{"compound": "Tl2MoO4", "space_group": "C2", "method": "r2SCAN+U", "ρ_calc [g/cc]": 6.91, "formation energy with respect to competing phases [meV/atom]": -82}
{"compound": "YScO2(O2)", "space_group": "Cm", "method": "r2SCAN", "ρ_calc [g/cc]": 4.67, "formation energy with respect to competing phases [meV/atom]": 76, "atomisation energy per atom [eV atom⁻¹]": 6.40}
{"compound": "HgSbO3", "space_group": "P41212", "method": "r2SCAN", "ρ_calc [g/cc]": 8.67, "formation energy with respect to competing phases [meV/atom]": 8, "atomisation energy per atom [eV atom⁻¹]": 3.48}
{"compound": "Cs3VTe4", "space_group": "Pnma", "method": "r2SCAN+rVV10", "ρ_calc [g/cc]": 4.53, "formation energy with respect to competing phases [meV/atom]": -8, "atomisation energy per atom [eV atom⁻¹]": 3.15}
{"compound": "IrSiSe", "space_group": "P21/c", "method": "r2SCAN+rVV10", "ρ_calc [g/cc]": 9.63, "formation energy with respect to competing phases [meV/atom]": -38, "atomisation energy per atom [eV atom⁻¹]": 5.68}
{"compound": "Pt2ThSe4", "space_group": "Cc", "method": "r2SCAN+rVV10", "ρ_calc [g/cc]": 9.32, "formation energy with respect to competing phases [meV/atom]": 45, "atomisation energy per atom [eV atom⁻¹]": 5.25}
{"compound": "Fe-langasite Ba3Fe3TaSi2O14", "method": "r2SCAN+U", "ρ_calc [g/cc]": 5.16, "formation energy with respect to competing phases [meV/atom]": -1}
{"compound": "Ta3MnFe8Al4", "space_group": "Pm-3m", "method": "r2SCAN", "ρ_calc [g/cc]": 9.74, "formation energy with respect to competing phases [meV/atom]": 55, "atomisation energy per atom [eV atom⁻¹]": 5.13}
{"compound": "CaCu2Al", "space_group": "R-3m", "method": "r2SCAN", "ρ_calc [g/cc]": 4.76, "formation energy with respect to competing phases [meV/atom]": 38, "atomisation energy per atom [eV atom⁻¹]": 3.61, "Fermi-level density of states [per eV per atom]": 0.49}
{"compound": "Cs2HgSnTe4", "space_group": "I-42m", "method": "r2SCAN+rVV10", "ρ_calc [g/cc]": 5.86, "formation energy with respect to competing phases [meV/atom]": -23, "atomisation energy per atom [eV atom⁻¹]": 2.70}
{"compound": "BaMnFeF7", "space_group": "P21/c", "method": "r2SCAN+U", "ρ_calc [g/cc]": 4.58, "formation energy with respect to competing phases [meV/atom]": -8}
{"compound": "(C2H6)(CH4)(HCl)2(PBrF2)", "space_group": "P1", "method": "r2SCAN+rVV10", "ρ_calc [g/cc]": 1.60, "formation energy with respect to competing phases [meV/atom]": 44, "atomisation energy per atom [eV atom⁻¹]": 3.48}
{"compound": "Tl2Hg2ZnS4", "space_group": "C2/c", "method": "r2SCAN+rVV10", "ρ_calc [g/cc]": 7.50, "formation energy with respect to competing phases [meV/atom]": 26, "atomisation energy per atom [eV atom⁻¹]": 2.69}
{"compound": "KCa4(AsO4)3", "space_group": "C2/c", "method": "r2SCAN", "ρ_calc [g/cc]": 3.53, "formation energy with respect to competing phases [meV/atom]": -1, "atomisation energy per atom [eV atom⁻¹]": 5.02}
{"compound": "PdBe4", "space_group": "I4/m", "method": "r2SCAN", "ρ_calc [g/cc]": 5.05, "formation energy with respect to competing phases [meV/atom]": 97, "atomisation energy per atom [eV atom⁻¹]": 4.11, "Fermi-level density of states [per eV per atom]": 0.20}
{"compound": "SrO2", "space_group": "Pna21", "method": "rev-vdW-DF2", "ρ_calc [g/cc]": 4.47, "formation energy with respect to competing phases [meV/atom]": -115, "experiment": "SrO2 (tetragonal, I4/mmm): density 4.71 g/cm³ (X-ray density)"}